According to r2SCAN, the (100) surface of Na3BP2O8 in C2/c has a surface formation energy of 0.58 J m-2.
According to r²SCAN+U, Sr3NiO5 in C2/c has a theoretical bandgap of 1.77 eV.
At the r2SCAN level, protoenstatite (MgSiO3) shows a calculated density of 3.10 g/cm3, a formation energy with respect to competing phases of 6 meV atom⁻¹ and a cohesive energy E_c of 6.04 eV atom⁻¹. As measured, it has a density of 3.1 g/cm³ (protoenstatite, 293 K).
At the r2SCAN level, AuGaZrO4 in C2/m shows an enthalpy of formation of -2.27 eV atom⁻¹.
At the r2SCAN level, CrVO(PO4) in C2/c shows a max. atomic moment of 2.31 μB, a saturation magnetisation μ_0M_s of 0.00 T and a min(E_non-FM) − E_FM of -218 meV per magnetic atom.
According to r2SCAN, W5RuCd in P4/nmm has an enthalpy of formation of 0.01 eV atom⁻¹.
According to r2SCAN, PbHfF8 in I-4m2 has a calculated density of 7.13 g/cm3, a formation energy with respect to competing phases of 23 meV atom⁻¹ and a cohesive energy E_c of 4.67 eV atom⁻¹.
At the r2SCAN level, SrAuSnF7 in Pma2 shows a mean atomic volume of 15.1 A^3/atom.
According to r²SCAN+rVV10, LaAuSe in Pnma has an enthalpy of formation of -1.51 eV atom⁻¹.
According to r2SCAN, ScGa3O3 in C2/m has a formation energy with respect to competing phases of 118 meV atom⁻¹ and a cohesive energy E_c of 5.03 eV atom⁻¹.
According to r2SCAN, the Cs4Fe2Mo2O11(100) surface in P21/m (remark: perhaps lowered by a distortion) has a surface formation energy of 0.17 J m-2.
At the r2SCAN level, CoNi2B2 in Pnnm shows a max. atomic moment of 0.60 μB, a saturation magnetisation μ_0M_s of 0.00 T, a magnitude of the spin polarization at the Fermi level of 0.00 % and a min(E_non-FM) − E_FM of -5.3 meV per magnetic atom.
At the r²SCAN+rVV10 level, the NbMn2(107) surface in I4/mmm shows a workfunction of 4.05 eV.
At the r²SCAN+rVV10 level, CrZr2AsSe4 in R-3m (remark: the magnetic order is undecided) shows a max. atomic moment of 2.85 μB, a saturation magnetisation μ_0M_s of 0.00 T, a magnitude of the spin polarization at the Fermi level of 0.00 % and a min(E_non-FM) − E_FM of -1 meV per magnetic atom.
According to r²SCAN+rVV10, YBe[BO3(OH)](OH) in P21 has a calculated density of 3.86 g/cm3, a formation energy with respect to competing phases of 108 meV atom⁻¹ and a cohesive energy E_c of 5.88 eV atom⁻¹.
According to r²SCAN+rVV10, Tl2Ba2GeSe5 in P-1 has a calculated density of 6.18 g/cm3, a formation energy with respect to competing phases of 9 meV atom⁻¹ and a cohesive energy E_c of 3.91 eV atom⁻¹.
According to r²SCAN+U, V5O12 in P21/c has a mean atomic volume of 14.7 A^3/atom.
At the r2SCAN level, CaY2Fe3C6 in Amm2 shows a mean atomic volume of 12.5 A^3/atom.
At the r2SCAN level, the Mn4Ga3Ge(421) surface in P4/mmm shows a surface formation energy of 1.25 J m-2.
According to r2SCAN, the Ti2Nb7S14(001) surface in Cmcm has a workfunction of 3.55 eV.
According to r2SCAN, calciborite (CaB2O4) has a r2SCAN-calculated ε_inf of 2.76.
At the r²SCAN+U level, HoCrTeO6 in P-31c shows a calculated density of 6.70 g/cm3 and a formation energy with respect to competing phases of -10 meV atom⁻¹.
According to r2SCAN, Co3Rh2Pt in P6322 has a calculated density of 12.41 g/cm3, a formation energy with respect to competing phases of 60 meV atom⁻¹, a cohesive energy E_c of 5.14 eV atom⁻¹ and a total density of states (TDOS) at E_F of 0.94 per eV per atom.
According to r2SCAN, ScFeGe in Pnnm has a theoretical bandgap of 0.00 eV.
At the r2SCAN level, BaYZrPdAu in Pmmn (remark: the magnetic order is undecided) shows a max. atomic moment of 0.08 μB, a saturation magnetisation μ_0M_s of 0.00 T and a magnitude of the spin polarization at the Fermi level of 5 %.
At the r2SCAN level, ZnScNb2N5 in P3m1 shows a calculated density of 5.71 g/cm3, a formation energy with respect to competing phases of 178 meV atom⁻¹, a cohesive energy E_c of 5.72 eV atom⁻¹ and a total density of states (TDOS) at E_F of 0.06 per eV per atom.
According to r2SCAN, FeCoGe2 in C2/m has a net spin moment of 0.00 μ_B/atom.
At the r2SCAN level, Y3Fe4Ni2Ge6 in I4/mmm (remark: the magnetic order is undecided) shows a net spin moment of 0.73 μ_B/atom.
At the HSE06 level, Li2MgCdHfO5 in C2 shows a theoretical bandgap of 4.70 eV.
At the r2SCAN level, Y3ScP4 in R-3m shows a bulk modulus B of 92 GPa.
At the r²SCAN+U level, NbVSiO5 in C2/c shows a theoretical minimum direct energy gap of 0.27 eV.
According to r²SCAN+rVV10, Bi2MnSnS6 in P-1 has a max. atomic moment of 4.27 μB, a saturation magnetisation μ_0M_s of 0.00 T and a min(E_non-FM) − E_FM of -26 meV per magnetic atom.